Computed values

near-interface oxygen interstitial in a-HfO2/ML-MoS2, 0.1 Å into the monolayer MoS2 from interface 1, bonded to 1 S at charge 0, bonded to 1 H + 1 Hf at charge -2
functional: TASK
remark: one site in one model; a metastable level in HSE06; the defect moves or rebonds away from this site; the same calculation in HSE06 missed its lab check
transition level above valence band of monolayer MoS2 (-1/-2): 0.97 eV